{"formula": "RuPdNi2Ge4", "sg": "Pm", "xc": "GGA-PBEsol", "shortest distance from Ni to its first shell of neighbours [Å]": 2.397, "longest distance from Ni to its first shell of neighbours [Å]": 2.592}
{"formula": "Co3Ni4PtSi4", "sg": "Pm", "xc": "GGA-PBE", "shortest distance from Ni to its first shell of neighbours [Å]": 2.339, "longest distance from Ni to its first shell of neighbours [Å]": 2.772}
{"formula": "NiPt3Si4", "sg": "Pm", "xc": "GGA-PBE", "shortest distance from Ni to its first shell of neighbours [Å]": 2.364, "longest distance from Ni to its first shell of neighbours [Å]": 2.877}
{"formula": "CoNiSi2", "sg": "P21", "xc": "GGA-PBEsol", "shortest distance from Ni to its first shell of neighbours [Å]": 2.336, "longest distance from Ni to its first shell of neighbours [Å]": 2.736}
{"formula": "NiPt2Si4Ti", "sg": "Pm", "xc": "GGA-PBEsol", "shortest distance from Ni to its first shell of neighbours [Å]": 2.345, "longest distance from Ni to its first shell of neighbours [Å]": 2.471}
{"formula": "Al4Ni3", "sg": "C2/m", "xc": "GGA-PBEsol", "shortest distance from Ni to its first shell of neighbours [Å]": 2.376, "longest distance from Ni to its first shell of neighbours [Å]": 2.491}
{"formula": "HfZrNi2Si4", "sg": "Pm", "xc": "LDA", "shortest distance from Ni to its first shell of neighbours [Å]": 2.329, "longest distance from Ni to its first shell of neighbours [Å]": 2.595}
{"formula": "Pd2Ni2AuIn5", "sg": "Pm", "xc": "GGA-PBEsol", "shortest distance from Ni to its first shell of neighbours [Å]": 2.608, "longest distance from Ni to its first shell of neighbours [Å]": 3.180}